DFT results

With r²SCAN, we obtain for an O atom (bonded to 2 In, 1 Ga and 1 Zn at 1.90 to 2.28 Å) in melt-quenched amorphous InGaZnO4 (quench rate 270 K/ps) (defect-free, quenched sample 7) (remark: such values missed their lab check; a learned potential made the glass; the sign means little, as η is near 1) a ¹⁷O quadrupolar coupling constant C_Q of 1.98 MHz and an EFG tensor asymmetry of 0.90.